1. ordered Hf0.5Zr0.5O2 (#7), (Y_Hf + W_Hf) complex, chemically ordered alloy, most stable configuration at every charge state: DD-r2SCAN (remark: the supercell may bias an open shell's anisotropy; not checked against measurements) minimum eigenvalue of the elastic dipole tensor P(q = -1), electron chemical potential at the VBM (positive for a defect that expands the host) 3.9 eV, intermediate principal value of the force dipole tensor (elastic dipole, positive for dilation of the crystal) in the -1 charge state, E_F at the valence band top 7.3 eV, elastic dipole tensor, max. principal value (q = -1, E_F at VBM, > 0 for expansion) 10.9 eV
2. a-InGaZnO4 model prepared by cooling at 270 K/ps, hydroxyl's O at interstitial H (charge +1): LAK with a full core hole on r2SCAN geometries (remark: such values missed their lab check; a learned potential made the glass; some sites include a lasting rearrangement of the glass) centroid shift of the O K-edge X-ray absorption, same atom with versus without the defect, mean over 6 sites bonded to 1 In, 1 Ga and 1 Zn 1.17 eV, mean O K-edge XAS centroid shift for the 6 sites bonded to 1 In and 2 Zn, relative to the same atom in the defect-free structure 0.83 eV
3. Cl substituting for Cu at the coincidence interface of Al-terminated θ-CuAl2(001) with Ti(0001), one solute atom per 1.08 nm², matched at 3:15 surface cells, rotated by 15°, Ti strained by 0.1% and -3.6%: r²SCAN (remark: not checked against measurements; an idealized interface, with no sites tried inside the Ti; the partner has distorted; may depend strongly on the coverage; the host has moments that may be an artifact; the interface was relaxed in a higher electronic state; the solute relaxes over 1 Å off that site) segregation energy from its most stable form, off the lattice sites beside an empty Cu site, in bulk CuAl2 (negative if bound) (most stable site) -2.42 eV
4. zinc-blende GaP (F-43m), vacancy of P, net spin 1 μB at charge +2 and 0 μB at charge +1: r²SCAN (remark: one charge is never the lowest (negative U); one charge would lose its carrier to a band; such values missed their lab check) ħω_eff, charge state q = +2, along the +2/+1 configuration coordinate 10 meV, reorganisation energy λ for q = +1, starting at the q = +2 equilibrium geometry 0.52 eV, electron–phonon coupling strength (Huang–Rhys factor) in charge state +1, from the geometry of charge state +2 45, ħω_eff, charge state q = +1, along the +2/+1 configuration coordinate 11 meV, free-to-bound emission linewidth at 0 K (electron capture in charge state +2) 0.16 eV
5. H_i near the interfaces of the ZrO2/SiO2/Si(001) stack, interface 2, first SiO2/ZrO2 contact, site 0.7 Å inside a-SiO2, coordinated by 1 O at q = +1, by 1 Si at q = -1: TASK (remark: one site in one model; one charge is only metastable; includes a wider rearrangement of the stack; its depth differs with its charge; the same calculation in HSE06 missed its lab check) +1/-1 trap level above the silicon valence band edge -0.34 eV
6. β-Si3N4(0001) with 6.0 NH2 and 6.0 NH per nm², band of the wag of NH2 bonded to Hf (2 modes per cell) at the reacting site before the step N-H* + N-Hf(NH2)3* → (N)2Hf(NH2)2* + NH3 (earlier: HfCl4 binds at N-H and loses Cl as HCl, then NH3 replaces the grafted group's Cl with NH2, releasing HCl (three times)), 1.5 nm² cell: r2SCAN+rVV10 (remark: less sure, as it couples to atoms that were held) relative contribution of the named vibration to the band 44 %
7. Mo (Im-3m), ordered alloy with La on 1 of 16 Mo sites, neutral Mo15La cell of symmetry Pm-3m, in tension along [100], other stresses relaxed: r²SCAN strain energy at 10.5% tensile strain 154.4 meV atom⁻¹, strain energy at 11.2% tensile strain 170.5 meV atom⁻¹, strain energy at 11.9% tensile strain 184.5 meV atom⁻¹, strain energy at 12.5% tensile strain 198.4 meV atom⁻¹
8. wurtzite gallium nitride (#186), Ta_i, spin magnetic moments of 1 and 0 μB in charge states +2 and +1, respectively, metastable in charge state +1: HSE06 (remark: the same atoms are lower as another defect; a lower electronic state was found; such energies were too low in their lab check) vertical photoionisation energy for electron release from charge state +1 0.67 eV, vertical emission energy for radiative hole capture at charge state +1 2.54 eV